Calculated properties

formula  case  functional  remark  quadrupole coupling C_Q of ¹⁷O [MHz]  field-gradient asymmetry η
amorphous In-Zn oxide (In:Zn = 5:1)  O atom (bonded to 2 In and 1 Zn; 2.90 Å from the defect) at an O vacancy holding one H (charge +1; as H on metal; the missing O was bonded to 2 In and 2 Zn; nearest metals Zn at 1.9 Å, In at 2.2 Å, In at 2.3 Å, Zn at 2.7 Å and In at 3.8 Å)  r²SCAN  such values missed their lab check; a learned potential made the glass  5.05  0.30